DFT results

* YRh4Si2 (P42/mnm), As(Si), 1 out of 8: HISS density of states within about 0.4 eV of the Fermi energy 0.389 states/eV per atom
* ε-Ti2N (P42/mnm), In substituting for Ti, 1 in 16: vdW-DF3-opt1 density of states within about 0.4 eV of the Fermi energy 0.562 states/eV per atom